Simulation summary

We ran r²SCAN with spin–orbit coupling on Ag2Se4SiZn (I-4) and found that its valence split off energy is 0.21 eV, its valence spin splitting is 44 meV, its valence spin splitting coefficient α is 0.38 eV Å and its conduction spin splitting is 0.00 meV.